ordered Si0.2Ge0.8 [R-3m, No. 166], +2% biaxial strain parallel to (11-20) by Tersoff (force field) → E_strain 9.532 meV/atom, mean in-plane stress (negative in compression) 3.349 GPa